Simulation summary

crystal, system, functional, remark, result
bare TiN(100) surface, "reaction [I]* + Ru(EtCp)2 → EtCp* + [I]Ru(EtCp) (Ru(EtCp)2 = bis(ethylcyclopentadienyl)ruthenium) at a full inhibitor layer of iodoethane (bound by EtI → C2H5* + I*; 1.7 per nm²), 1.78 nm² cell, gas at 10 Pa", transition-state theory on optB88-vdW//r²SCAN+rVV10, not checked against measurements; no saddle was found; the products lie above the transition state; with estimated vibrations, "log10(net TOF / s⁻¹) at 150 °C, without competing reactions -26.0; log10(net TOF / s⁻¹) at 250 °C, without competing reactions -17.8; log10(net TOF / s⁻¹) at 350 °C, without competing reactions -12.3"
OH-terminated amorphous HfO₂ (6.7 OH nm⁻²), "reaction O-H* + Hf(NMe2)4 → O-Hf(NMe2)3* + HNMe2 (Hf(NMe2)4 = tetrakis(dimethylamido)hafnium) at a full inhibitor layer of (dimethylamino)dimethyl(3,3,3-trifluoropropyl)silane (bound by SiMe2(C2H4CF3)(NMe2) + H* → SiC5H10F3* + C2H7N; 1.7 per nm²), less one molecule per cell,, 1.19 nm² cell, gas at 10 Pa", transition-state theory on rev-vdW-DF2//r²SCAN+rVV10, "not checked against measurements; from a constrained structure, not a true saddle; one patch of a glass that a learned potential made; the true top may be higher; with estimated vibrations", "log10(net TOF / s⁻¹) at 150 °C, without competing reactions 0.9; log10(net TOF / s⁻¹) at 250 °C, without competing reactions -0.7; log10(net TOF / s⁻¹) at 350 °C, without competing reactions -1.8"
bare Ru(0001) slab, "reaction Hf(NMe2)4 → C8H23HfN4* + H* (by C-H scission; Hf(NMe2)4 = tetrakis(dimethylamido)hafnium) at a full inhibitor layer of phenol (bound by phenol → C6H5O* + ½ H2; 2.5 per nm²), 1.57 nm² cell, gas at 10 Pa", transition-state theory on r²SCAN+rVV10, not checked against measurements; assumes that the H is carried off; with estimated vibrations, "log10(net TOF / s⁻¹) at 150 °C, without competing reactions -4.8; log10(net TOF / s⁻¹) at 250 °C, without competing reactions -5.2; log10(net TOF / s⁻¹) at 350 °C, without competing reactions -5.4"
bare Cu(111) slab, "reaction HfCp(NMe2)3 → C11H22HfN3* + H* (by C-H scission; HfCp(NMe2)3 = (cyclopentadienyl)tris(dimethylamido)hafnium) at a full inhibitor layer of butyltrihydroxysilane (bound by Si(nBu)(OH)3 → SiC4H11O3* + ½ H2; 5.4 per nm²), 1.48 nm² cell, gas at 10 Pa", transition-state theory on rev-vdW-DF2//r²SCAN+rVV10, "not checked against measurements; a surface atom is drawn up, over an unknown barrier; from a constrained structure, not a true saddle; the final products' energy is unknown; the reference layer relaxed to a lower form; with estimated vibrations", "log10(net TOF / s⁻¹) at 150 °C, without competing reactions -41.5; log10(net TOF / s⁻¹) at 250 °C, without competing reactions -34.1; log10(net TOF / s⁻¹) at 350 °C, without competing reactions -29.0"
non-crystalline Si₃N₄ with 4.3 surface NH₂ and 4.3 surface NH per square nanometer, "reaction [C2H3O2]* + MoCp2H2 → H* + [C2H3O2]MoH(C5H5)2 (MoCp2H2 = bis(cyclopentadienyl)dihydridomolybdenum) at a full inhibitor layer of acetic acid (bound by AcOH + NH2* → C2H3O2* + NH3; 4.3 per nm²), less one molecule per cell,, 1.16 nm² cell, gas at 10 Pa", transition-state theory on ωB97M-V//r²SCAN+rVV10, not checked against measurements; a higher saddle may lie on the way; an unconfirmed saddle; its edge-sharing tetrahedra may be unusually reactive; one patch of a glass that a learned potential made; the slab has a lower form; with estimated vibrations, "log10(net TOF / s⁻¹) at 150 °C, without competing reactions -27.8; log10(net TOF / s⁻¹) at 250 °C, without competing reactions -22.8; log10(net TOF / s⁻¹) at 350 °C, without competing reactions -19.4"
bare W(110) slab, "reaction Ru(tmm)(CO)3 → C7H5O3Ru* + H* (by C-H scission; Ru(tmm)(CO)3 = tricarbonyl(trimethylenemethane)ruthenium) at a full inhibitor layer of butanethiol (bound by BuSH → C4H9S* + ½ H2; 6.1 per nm²), less one molecule per cell,, 1.48 nm² cell, gas at 10 Pa", transition-state theory on rev-vdW-DF2//r²SCAN+rVV10, not checked against measurements; assumes that the H is carried off; the reference layer relaxed to a lower form; with estimated vibrations, "log10(net TOF / s⁻¹) at 150 °C, without competing reactions -18.2; log10(net TOF / s⁻¹) at 250 °C, without competing reactions -15.4; log10(net TOF / s⁻¹) at 350 °C, without competing reactions -13.4"
amorphous Al2O3 with 7.2 OH per nm², "reaction [C2H5S2]* + MoCl5 → Cl* + [C2H5S2]MoCl4 at a full inhibitor layer of 1,2-ethanedithiol (bound by ethanedithiol + OH* → C2H5S2* + H2O; 2.7 per nm²), 1.11 nm² cell, gas at 10 Pa", transition-state theory on r²SCAN+rVV10, not checked against measurements; an unconfirmed saddle; one patch of a glass that a learned potential made; the separated products may be too high; the slab has a lower form; with estimated vibrations, "log10(net TOF / s⁻¹) at 250 °C, without competing reactions 4.1; log10(net TOF / s⁻¹) at 400 °C, without competing reactions 4.1; log10(net TOF / s⁻¹) at 550 °C, without competing reactions 4.0"
amorphous SiO2 with 4.1 OH per nm², "reaction [C2F3O2]* + HfCp(NMe2)3 → NMe2* + [C2F3O2]Hf(C5H5)(NMe2)2 (HfCp(NMe2)3 = (cyclopentadienyl)tris(dimethylamido)hafnium) at a full inhibitor layer of CF3COOH (bound by CF3COOH + OH* → C2O2F3* + H2O; 3.4 per nm²), less one molecule per cell,, 1.45 nm² cell, gas at 10 Pa", transition-state theory on rev-vdW-DF2//r²SCAN+rVV10, not checked against measurements; one patch of a glass that a learned potential made; the slab has a lower form; with estimated vibrations, "log10(net TOF / s⁻¹) at 150 °C, without competing reactions -16.1; log10(net TOF / s⁻¹) at 250 °C, without competing reactions -13.7; log10(net TOF / s⁻¹) at 350 °C, without competing reactions -12.1"